Simulation summary

AcGaO3 (Pm-3m) by r2SCAN => electronic permittivity by r2SCAN 4.49
Fe3NiN (Pm-3m, no. 221), (100) slab by r2SCAN => surface energy 1.79 J/m²
orthorhombic SiS2 (Ibam, no. 72) by HSE06 => calculated least direct gap 4.36 eV
Zr2VMn3 (P63/mmc, no. 194) by r2SCAN => density 6.66 g/cm³, energy above competing phases 5 meV/atom, cohesive energy 4.45 eV/atom, states at Fermi level 0.70 per eV per atom